DFT results

Ti6NiAl in Pm-3, (001)-plane biaxial strain: +1%
functional: optPBE-vdW
density of states within about 0.2 eV of the Fermi level: 1.452 states/eV per atom
energy relative to the unstrained cell: 1.579 meV/atom
mean in-plane stress, positive in tension: 1.910 GPa

Pd3WSe5 in R3
functional: r2SCAN-L
density of states within about 0.2 eV of the Fermi level: 0.536 states/eV per atom